Relaxed structures from a DFT study of MeOH adsorbed on Ge(111), with one H on each top Ge atom

They can include metastable forms and reference structures, such as a clean host or a free molecule. Learned potentials proposed many of the starting structures, and made any amorphous part.

A slab (CGe54H22O), relaxed in r2SCAN+rVV10 with the first 27 atoms held:
78
Lattice="11.9997 0 0 -5.9999 10.3921 0 0 0 27" pbc="T T F"
H 0 0 5
H 4 0 5
H 8 0 5
H -2 3.464 5
H 2 3.464 5
H 6 3.464 5
H -4 6.928 5
H 0 6.928 5
H 4 6.928 5
Ge 0 0 6.541
Ge 4 0 6.541
Ge 8 0 6.541
Ge -2 3.464 6.541
Ge 2 3.464 6.541
Ge 6 3.464 6.541
Ge -4 6.928 6.541
Ge 0 6.928 6.541
Ge 4 6.928 6.541
Ge 0 2.309 7.358
Ge 4 2.309 7.358
Ge 8 2.309 7.358
Ge -2 5.773 7.358
Ge 2 5.773 7.358
Ge 6 5.773 7.358
Ge -4 9.237 7.358
Ge 0 9.237 7.358
Ge 4 9.237 7.358
Ge 0.002 2.308 9.794
Ge 4.002 2.307 9.794
Ge 8.003 2.311 9.795
Ge -2 5.77 9.794
Ge 2.002 5.77 9.794
Ge 6.005 5.772 9.798
Ge -4 9.235 9.795
Ge 0.001 9.239 9.786
Ge 4.007 9.235 9.796
Ge 2.003 1.152 10.612
Ge 6.004 1.152 10.605
Ge 10.003 1.152 10.611
Ge 0.003 4.616 10.611
Ge 4.005 4.616 10.612
Ge 8.004 4.616 10.625
Ge -1.993 8.082 10.597
Ge 2.001 8.082 10.595
Ge 6.005 8.077 10.629
Ge 6.003 1.154 13.041
Ge -1.997 8.08 13.029
Ge 1.991 8.086 13.028
Ge 2.006 1.149 13.052
Ge 10.004 1.152 13.051
Ge 0.003 4.615 13.051
Ge 4.008 4.608 13.053
Ge 8.004 4.616 13.07
Ge 6.014 8.075 13.079
Ge 0.005 0 13.839
Ge -1.993 3.458 13.84
Ge 2.004 3.459 13.833
Ge 6.008 3.452 13.847
Ge -3.974 6.925 13.849
Ge 0.001 6.928 13.821
Ge 3.986 6.928 13.808
Ge -1.99 10.383 13.825
Ge 2.002 10.389 13.825
H 0.009 0.015 15.382
H 5.997 3.409 15.384
H -1.98 3.451 15.382
H 2.009 3.46 15.376
H 0.007 6.938 15.363
H 3.905 6.944 15.353
H -3.894 6.953 15.38
H -1.985 10.374 15.367
H 2.002 10.375 15.368
H 5.153 5.663 16.3
H 5.908 7.86 16.639
O 6.038 5.769 16.665
C 6.082 7.025 17.328
H 7.083 7.126 17.745
H 5.355 7.081 18.144

A slab (CGe54H22O), relaxed in r2SCAN+rVV10 with the first 27 atoms held:
78
Lattice="11.9997 0 0 -5.9999 10.3921 0 0 0 27" pbc="T T F"
H 0 0 5
H 4 0 5
H 8 0 5
H -2 3.464 5
H 2 3.464 5
H 6 3.464 5
H -4 6.928 5
H 0 6.928 5
H 4 6.928 5
Ge 0 0 6.541
Ge 4 0 6.541
Ge 8 0 6.541
Ge -2 3.464 6.541
Ge 2 3.464 6.541
Ge 6 3.464 6.541
Ge -4 6.928 6.541
Ge 0 6.928 6.541
Ge 4 6.928 6.541
Ge 0 2.309 7.358
Ge 4 2.309 7.358
Ge 8 2.309 7.358
Ge -2 5.773 7.358
Ge 2 5.773 7.358
Ge 6 5.773 7.358
Ge -4 9.237 7.358
Ge 0 9.237 7.358
Ge 4 9.237 7.358
Ge 0.005 2.307 9.796
Ge 3.998 2.307 9.796
Ge 8.003 2.311 9.787
Ge -1.997 5.772 9.794
Ge 2.003 5.772 9.794
Ge 6.002 5.775 9.795
Ge -4 9.236 9.798
Ge 0.003 9.234 9.794
Ge 4.005 9.234 9.794
Ge 2.003 1.149 10.629
Ge 6.006 1.155 10.596
Ge 10.001 1.154 10.597
Ge 0.005 4.616 10.612
Ge 4.004 4.616 10.611
Ge 8.003 4.617 10.606
Ge -1.998 8.08 10.612
Ge 2.005 8.08 10.611
Ge 6.004 8.081 10.624
Ge 6.018 1.158 13.029
Ge 10.006 1.153 13.029
Ge 8.007 4.619 13.042
Ge 1.997 1.148 13.079
Ge 0.004 4.614 13.052
Ge 4.007 4.616 13.051
Ge -1.996 8.072 13.053
Ge 2.009 8.079 13.051
Ge 6.007 8.082 13.069
Ge 4.026 -0.001 13.81
Ge 8.012 0 13.821
Ge -1.997 3.456 13.825
Ge 2.008 3.465 13.839
Ge 6.011 3.461 13.826
Ge -3.994 6.918 13.846
Ge 0.01 6.924 13.832
Ge 4.007 6.923 13.84
Ge 5.987 10.39 13.848
H 4.11 0.015 15.356
H 8.01 0.009 15.364
H 11.911 0.024 15.379
H 6.015 3.448 15.368
H 10.003 3.447 15.367
H 2.011 3.48 15.382
H 0.009 6.924 15.376
H 3.999 6.916 15.381
H 8.021 6.878 15.384
H -3.144 9.135 16.335
H 2.106 0.951 16.628
O -4.031 9.253 16.692
C 1.927 0.129 17.331
H 0.925 0.241 17.742
H 2.651 0.198 18.149

A slab (CGe54H22O), relaxed in r2SCAN+rVV10 with the first 27 atoms held:
78
Lattice="11.9997 0 0 -5.9999 10.3921 0 0 0 27" pbc="T T F"
H 0 0 5
H 4 0 5
H 8 0 5
H -2 3.464 5
H 2 3.464 5
H 6 3.464 5
H -4 6.928 5
H 0 6.928 5
H 4 6.928 5
Ge 0 0 6.541
Ge 4 0 6.541
Ge 8 0 6.541
Ge -2 3.464 6.541
Ge 2 3.464 6.541
Ge 6 3.464 6.541
Ge -4 6.928 6.541
Ge 0 6.928 6.541
Ge 4 6.928 6.541
Ge 0 2.309 7.358
Ge 4 2.309 7.358
Ge 8 2.309 7.358
Ge -2 5.773 7.358
Ge 2 5.773 7.358
Ge 6 5.773 7.358
Ge -4 9.237 7.358
Ge 0 9.237 7.358
Ge 4 9.237 7.358
Ge 0.002 2.308 9.794
Ge 4 2.312 9.795
Ge 8.003 2.313 9.796
Ge -2.002 5.768 9.796
Ge 2.004 5.768 9.795
Ge 6.002 5.773 9.801
Ge -4.002 9.235 9.795
Ge 0.003 9.235 9.782
Ge 4.007 9.236 9.795
Ge 6.004 1.149 10.59
Ge 2.003 1.153 10.611
Ge 10.003 1.153 10.611
Ge 0.003 4.616 10.611
Ge 4.006 4.617 10.628
Ge 8 4.619 10.634
Ge -1.993 8.082 10.591
Ge 2.002 8.081 10.594
Ge 6.004 8.079 10.63
Ge 6.004 1.15 13.018
Ge -1.995 8.08 13.019
Ge 2.002 8.081 13.025
Ge 2.006 1.15 13.051
Ge 10.004 1.151 13.051
Ge 0.004 4.617 13.051
Ge 4.009 4.615 13.077
Ge 7.999 4.621 13.085
Ge 6.009 8.077 13.08
Ge 0.006 0.001 13.839
Ge 6.004 3.437 13.845
Ge -1.992 3.459 13.838
Ge 2.003 3.458 13.837
Ge -3.975 6.939 13.848
Ge 0.004 6.932 13.815
Ge 3.991 6.934 13.836
Ge -1.986 10.383 13.813
Ge 1.998 10.386 13.815
H 0.009 0.014 15.382
H 5.998 3.312 15.375
H -1.977 3.45 15.383
H 1.995 3.451 15.381
H 0.003 6.943 15.358
H -3.872 7.008 15.378
H 3.892 6.991 15.374
H -1.971 10.377 15.356
H 1.988 10.382 15.358
O 6.022 5.817 16.352
H 7.825 4.967 16.716
H 5.194 6.002 16.804
C 6.917 5.202 17.271
H 6.511 4.27 17.676
H 7.176 5.874 18.095
